Computed values

formula, space group, case, method, result, measured
Pt3Pd2In, Fddd, -2% biaxial strain in the (001) plane, TASK, DOS within ~0.4 eV of E_F 0.763 states/eV per atom, -
Ru3Ba2O8, C2/m, -3.6% biaxial strain in the (001) plane, MGGAC, DOS within ~0.4 eV of E_F 0.561 states/eV per atom, -
HfWS2Te2, P-3m1, at 4.5 GPa, r2SCAN+D3(BJ), DOS within ~0.4 eV of E_F 0.416 states/eV per atom, -
PbMnSb2O8, Cmmm, -, optB88-vdW, DOS within ~0.4 eV of E_F 0.175 states/eV per atom; spin polarization near E_F 15.52 %; highest spin moment of any atom 3.399 Bohr magnetons, -
WBaO3, Pm-3m, on the lattice of SrWO3, DFT (r2SCAN), DOS within ~0.4 eV of E_F 0.321 states/eV per atom, -
Pt2Zr2Se5Te3, P3m1, +2.4% biaxial strain in the (0001) plane, DFT (LDA), DOS within ~0.4 eV of E_F 0.374 states/eV per atom, -
magnetite (Fe3O4), Fd-3m, +2% uniaxial strain along [110], MS-PBEl, DOS within ~0.4 eV of E_F 0.308 states/eV per atom; spin polarization near E_F -86.75 %; highest spin moment of any atom 3.773 Bohr magnetons, "unstrained Fe3O4 (Fd-3m): ordered moment = 4 μB (powder, for Fe, 298 K, A (tetrahedral) site, room temperature uncertain)"
Ba3HfZr2As6, C2/m, -, HISS, DOS within ~0.4 eV of E_F 0.083 states/eV per atom, -